DFT results

formula & space group & case & method & remark & result \\
\hline
monoclinic HfO2 & P21/c & As on Hf's site, charge +1, atom: Hf with 7 O at 2.03 to 2.28 Å, 3.8 Å from the defect & HSE06 ΔSCF on r²SCAN geometries & such values missed their lab check, which had only other elements; the frozen core may make Hf's shifts 10 to 20% too large & Hf 4f core-level shift relative to the perfect crystal 0.51 eV \\
layer of (001)-oriented m-HfO$_2$ with an amorphous SiO$_2$ underlayer & - & Hf atom (bonded to 6 O at 2.04 to 2.29 Å; 2.2 Å from the defect's centre; 1.4 Å into the monoclinic HfO2 from the interface) at an O vacancy (charge +1; spin moment 1 μB; 1.5 Å into the monoclinic HfO2 from the interface) in a stack & r²SCAN ΔSCF on HSE06 geometries & atoms' shifts narrowly missed their lab check; one small model of the interface; the mean of any spin-split line; the frozen core made Hf's shifts 21% too large in test molecules & Hf 4f XPS chemical shift from the mean line inside the monoclinic HfO$_2$ layer of the defect-free stack 0.76 eV \\